Simulation summary

With DFT-r2SCAN, we obtain for scandium aluminate (ScAlO3) (R3m, #160) a computed bandgap energy of 3.1 eV.